DFT results

* Pt3Se4Te2 (P-3m1), P-3m1 order with 33% unlike pairs: PBE+D3(BJ) volume 21.1 A^3/atom
* W (P63/mmc): AM05 density of states N(E) averaged over approximately EF ± 0.2 eV 0.983 states/eV per atom
* niobium sulfide (Nb2S5) (Pmmn): r²SCAN polycrystalline transverse sound velocity 1.450 km s⁻¹, ΘD (elastic) 157.6 K
* zinc tin oxide (ZnSn3O4) (P4mm): PBE+D3(BJ) calculated minimum direct band gap 1.599 eV